{"compound": "K2PtSb2", "space_group": "Cmcm", "method": "optPBE-vdW", "remark": "without LO-TO splitting", "highest zone-center phonon frequency [cm⁻¹]": 196}
{"compound": "La2W4PbSiGe2C2", "space_group": "I4mm", "method": "mBEEF", "formation energy [eV per atom]": -0.18}
{"compound": "InKSi2O6", "space_group": "#15", "method": "GGA-PBEsol", "mean electron effective mass [electron masses]": 0.43}
{"compound": "Pb2SnSSe2", "space_group": "I4mm", "method": "B3LYP", "computed band gap [eV]": 1.01}
{"compound": "NiV5", "space_group": "#10", "method": "r²SCAN", "shortest distance from Ni to its first shell of neighbours [Å]": 2.505, "longest distance from Ni to its first shell of neighbours [Å]": 2.996}
{"compound": "Mg2Cd2SeTe3", "space_group": "#156", "system": "under +1.5% shear between [1-100] and [11-20]", "method": "LDA", "computed band gap [eV]": 0.95}
{"compound": "AgAuCaGe2", "space_group": "#22", "method": "LDA", "density of states within about 0.4 eV of the Fermi level [states/eV per atom]": 0.310}
{"compound": "orthorhombic SnWO4", "system": "(100)-plane biaxial strain: +2.25%, cell clamped out of plane", "method": "DD-RSH-CAM", "remark": "doubtful: the cell may not be fully relaxed", "computed smallest direct gap [eV]": 3.063, "experiment": "unstrained SnWO4 (β, P213): optical gap = 2.91 eV (powder, microcubes)"}
{"compound": "RbMgAgTe2", "space_group": "I-4m2", "system": "-0.5% uniaxial strain along [001]", "method": "GGA-PBEsol", "remark": "doubtful: two programs disagree under PBEsol", "birefringence (extraordinary less ordinary index)": -0.117}
{"compound": "ZnCuAg2", "space_group": "#99", "method": "LDA", "volume [Å³ per atom]": 13.9}
{"compound": "CuLaO3", "space_group": "#167", "system": "+2.4% strain along [11-20], no Poisson relaxation", "method": "HSE", "remark": "doubtful: the cells may differ in a second way, such as a distortion that only some of them made, so their differences needn't come from the stated change", "computed band gap [eV]": 0.00}
{"compound": "WTiB2", "space_group": "#38", "method": "SevenNet-l3i5 (machine-learned potential)", "volume [Å³ per atom]": 10.4}
{"compound": "Ir2ZrHfAs2", "space_group": "#115", "method": "HSE", "volume [Å³ per atom]": 18.8}
{"compound": "Ga4C2SSe", "space_group": "#82", "system": "same cell size and shape as Al4C2SSe", "method": "HSE12s", "computed smallest direct gap [eV]": 2.150}
{"compound": "Zn4BeSe2Te3", "space_group": "#8", "method": "SevenNet-l3i5 (machine-learned potential)", "volume [Å³ per atom]": 25.8}
{"compound": "CaFe2Si2", "space_group": "I4/mmm", "system": "+1% uniaxial strain along [100]", "method": "GGA-PBEsol", "density of states within about 0.2 eV of the Fermi level [states/eV per atom]": 0.848, "spin polarisation near the Fermi level [%]": -42.06, "largest spin moment on one atom [μB]": 0.692, "energy relative to the unstrained cell [meV/atom]": 0.876, "uniaxial stress, positive in tension [GPa]": 1.646}
{"compound": "SbVO4", "space_group": "#141", "method": "WC", "remark": "doubtful: it includes the strain energy of another functional's geometry", "formation energy [eV per atom]": -1.91}
{"compound": "Zn2NbTi", "space_group": "#123", "method": "HSE", "lowest optical phonon at the zone centre (negative if imaginary) [cm⁻¹]": 162.6}
{"compound": "In3Sc2LaTe6", "space_group": "#8", "method": "TM", "remark": "doubtful: it includes the strain energy of another functional's geometry", "formation energy [eV per atom]": -0.86}
{"compound": "Ag2RhBa", "space_group": "#160", "method": "r²SCAN", "volume [Å³ per atom]": 25.7}
{"compound": "BaSnWO6", "space_group": "P312", "system": "on the lattice of SrSnWO6", "method": "r²SCAN", "lowest optical phonon at the zone centre (negative if imaginary) [cm⁻¹]": 66.93, "mean electronic relative permittivity": 3.934, "long-wavelength refractive index (mean over directions)": 1.983, "birefringence (extraordinary less ordinary index)": -0.224}
{"compound": "Al4Ga3As7", "space_group": "#119", "method": "LDA", "computed smallest direct gap [eV]": 1.042}
{"compound": "Mg2CuGaSe4", "space_group": "I-42m", "method": "r²SCAN", "remark": "without LO-TO splitting", "highest zone-center phonon frequency [cm⁻¹]": 304}
{"compound": "PdTaS2", "space_group": "#166", "method": "GGA-PBEsol", "volume [Å³ per atom]": 17.1}